First-principles data

Compound  System  Theory  Remark  log10 of the backward rate constant in site⁻¹ s⁻¹ at 300 °C and unit coverages
reaction NO* → N* + O* on Sc/Si-terminated ScSi(010) (axes c < a < b)  -  harmonic transition-state theory on r2SCAN+rVV10//rev-vdW-DF2  the same calculation in rev-vdW-DF2 missed its lab check on barriers  -8.6
the reaction Mo(C6H6)* → Mo* + C6H6* on Mo(321) precovered with 16.2 O per nm²  1.11 nm² cell  harmonic transition-state theory on r2SCAN+rVV10//rev-vdW-DF2  the same calculation in rev-vdW-DF2 missed its lab check on clean surfaces' barriers; the surface itself rearranges; the layer rearranges into a higher form than its reference, and a lower one may exist; a lower path may have been missed; only an estimate, as no saddle converged  12.3